Computed values

According to RPBE//rev-vdW-DF2, C₂H₅-precovered Ru(0001) (5.9 C₂H₅ per nm²) with adsorbed CH₃ (surface cell area 1.02 nm²) (remark: the same calculation in rev-vdW-DF2 missed its lab check on clean surfaces) has an adsorption energy E_ads (negative = bound) of -0.99 eV and a ΔΔE_ads vs. clean surface (positive = weaker binding) of 0.79 eV.
According to RPBE, lattice diffusion of Si in Mo (remark: the same calculation in r2SCAN missed its lab check) has a Qd, including any defect formation of 3.79 eV.
At the r2SCAN ΔSCF on r2SCAN+rVV10 geometries level, an O atom (in C4H10GaO3; bonded to 2 O) of the adsorbed product of the step O-GaEt2* + O3 → O-GaEt(OOOEt)* (earlier: GaEt3 binds at O-H and loses Et as C2H6) on low-cristobalite SiO₂ (101) facet terminated by single silanols at 4.9/nm² (coverage = 0.61/nm2) (remark: not checked against measurements; the product may have lower forms; less sure, as electrons probably drifted into a level that the hole pulls down) shows an O 1s core-level shift relative to O bonded to 2 O in gas-phase O₃ of -7.39 eV and a ΔBE_fs(O 1s) relative to O bonded to 2 O in gas-phase O₃ of -2.21 eV.
According to DD-r2SCAN, Al-site As (As_Al) in α-aluminum(III) oxide (total magnetic moment 0 μB for q = 0 and 1 μB for q = -1) (remark: such values missed their lab check) has a Franck–Condon relaxation energy in charge state 0 after a vertical transition from charge state -1 of 2.16 eV, a Huang–Rhys factor in charge state 0, starting from the geometry of charge state -1 of 66, an effective harmonic phonon energy of the q = 0 potential energy curve in the 0/-1 configuration coordinate diagram of 28 meV, a Franck–Condon relaxation energy in charge state -1 after a vertical transition from charge state 0 of 2.92 eV, a Huang–Rhys factor in charge state -1, starting from the geometry of charge state 0 of 100 and an effective harmonic phonon energy of the q = -1 potential energy curve in the 0/-1 configuration coordinate diagram of 26 meV.
According to r2SCAN+rVV10, the etch step F2(g) → F (on the site's neighbour Ge) + F (on the site's own Ge), with the surface's Ge-Ge (the named bond) parted (the first reaction of F2 near the Ge-Ge chain bond of (*Ge)(*GeH)2GeF) on Ge(110) surface with each topmost Ge atom bonded to one H atom (1.36 nm² surface cell) (remark: not checked against measurements) has a reaction energy from separated reactants to product of -5.72 eV.
According to r2SCAN+rVV10//rev-vdW-DF2, the reaction Co(iPr-amd)2* → Co(CH3CH(CH3)NC(CH2)NCH(CH3)CH3)(iPr-amd)* + H* on Co/Si-terminated CoSi2(110) (iPr-amd: N,N'-diisopropylacetamidinate) (remark: the same calculation in rev-vdW-DF2 missed its lab check; may be bound too weakly, as this method favours another spin; the barrier may be far too high, as the path may not begin at the reactant's lowest pose) has an ETS − EIS, with the adsorbed reactant as initial state of 0.20 eV and an energy of the activated complex relative to the reactant in the gas phase of -2.18 eV.
According to harmonic transition-state theory on optB88-vdW//rev-vdW-DF2, Al(N(CH₃)₂)2(Cp)* → Al(N(CH₃)₂)(Cp)* + N(CH₃)₂* on the Al/Co-terminated CoAl(110) surface (remark: the same calculation in rev-vdW-DF2 missed its lab check on barriers; an adsorbate's ring lies on the surface, and has nearly left its metal) has a lg(k_rev/s⁻¹) at 300 °C, site-normalised, unit coverages of 6.7.
According to PBEsol with a finer k-mesh on r2SCAN+rVV10 geometries, a RuAl(110)/FE-Hf₀.₅Zr₀.₅O₂(001) (Pca2_1)/RuAl(110) junction at zero bias (short circuit) (8 cation planes thick, ordered alloy, CsCl-type RuAl strained to fit the film, abrupt single-domain model, polarization counted from cubic fluorite, with 1/2 H added for each outermost cation at its top interface, at the bottom electrode) (remark: the same calculation in r2SCAN+rVV10 missed its lab check; includes any change in the interface's bonding) has an electron barrier with polarization pointing away from the electrode minus that with it pointing toward the electrode of -0.05 eV.
According to r2SCAN with half a core hole, an O atom (of a hydroxyl; neighbours In at 2.17 Å (which has 6 O), In at 2.19 Å (6 O), In at 2.24 Å (6 O); H at 1.013 Å; 1.01 Å from the defect) at interstitial H (charge +1; as a hydroxyl; nearest metals In at 2.4 Å, In at 2.6 Å, In at 2.7 Å, In at 2.7 Å and Ga at 2.9 Å) in amorphous In-Ga oxide (In:Ga = 2:1) (1 eV broadening, energy scale calibrated to ZnO's measured peak) (remark: not checked against measurements; a learned potential made the glass) has an O K-edge absorption cross section at the 1st of 4 peaks of 0.68 Mb, an O K-edge absorption cross section at the 2nd of 4 peaks of 0.95 Mb, an oxygen K-edge X-ray absorption cross section at peak 3 of 4 of 1.33 Mb and an O K-edge absorption cross section at the 4th of 4 peaks of 0.36 Mb.
At the HISS level, Cd-site Ru (Ru_Cd) in zinc-blende cadmium(II) telluride (total magnetic moment 4 μB for q = 0 and 3 μB for q = -1) (remark: such values missed their lab check) shows a vertical PL energy, conduction band electron captured by the defect at q = 0 of 0.39 eV, a Franck-Condon photoionization energy for electron release from charge -1 of 0.67 eV, an Eem^vert (h⁺ capture, initial q = -1) of 1.18 eV and a vertical photoionization energy for hole emission from charge state 0 of 1.46 eV.
At the HSE06 hybrid DFT level, an O vacancy next to Zr-site Ta (V_O–Ta_Zr) in monoclinic zirconium(IV) oxide (charge 0, spin 1/2, on the O site with 4 Zr at a mean 2.21 Å, about C1 symmetry, nucleus: Zr with 6 O at 2.08 to 2.22 Å, 3.34 Å from the atom with the most spin) shows a Voronoi spin population of the atom of 0.028 electrons and a Nd↑ − Nd↓ in the atom's PAW sphere of 0.017 electrons.
At the rev-vdW-DF2 level, TaI₅ on Al-terminated Al₃Ta(110) with 17.2 preadsorbed Al atoms per nm² (surface cell area 1.4 nm²) (remark: the surface itself rearranges) shows a net adsorbate charge (Bader partitioning of the electron density) of -1.66 e, a change in work function due to adsorption of 0.63 eV and a maximum harmonic vibrational wavenumber of the adsorbate of 168 cm-1.
At the r2SCAN-D4//ωB97X-D3(BJ) level, the gas-phase dissociative electron attachment e⁻ + Cu(nacnac)(PF3) → Cu(PF3)⁻ + nacnac (nacnac: N,N'-dimethyl-2,4-pentanediiminato) (remark: not checked against measurements) shows a thermochemical threshold at 0 K of 3.23 eV.
At the HSE06 hybrid DFT level, an O vacancy with added H near the interface of SiO₂ on the polar faces of 4H-SiC (depth 5.0 Å in a-SiO₂ from interface 1, on Si-face 4H-SiC (0001)) (remark: one site in one model; the passivant doesn't stay bonded at the defect; its depth differs with its charge) shows a net spin magnetic moment in charge state +2 of 1 μB, a shortest bond length of the H atom, to O, charge state +2 of 1.000 Å, an IAO partial charge on H (charge state +2) of 0.43 e and a largest local magnetic moment by Hirshfeld analysis, on Si, charge state +2 of 0.65 μB.
According to harmonic transition-state theory on r2SCAN+rVV10//rev-vdW-DF2, the elementary step *SiF → *F + *Si on Ir(100) (remark: the same calculation in rev-vdW-DF2 missed its lab check on barriers) has a log₁₀ of the forward rate constant kf (s⁻¹) at 200 °C of -13.5, a log₁₀ of the forward rate constant kf (s⁻¹) at 300 °C of -8.9, a log₁₀ of the forward rate constant kf (s⁻¹) at 400 °C of -5.6 and a lg(k_rev/s⁻¹) at 300 °C, site-normalised, unit coverages of 6.1.
According to RPBE on rescaled rev-vdW-DF2 geometries, a layer of atomic O on the Al-terminated NiAl(100) surface (4.5 O atoms/nm²) (remark: the same calculation in rev-vdW-DF2 missed its lab check on pure metals; the clean slab may be magnetic; the layer reconstructs the surface, and other reconstructions may be lower) has an average O adsorption energy referenced to gaseous H₂O less H₂, negative if exothermic of -1.45 eV.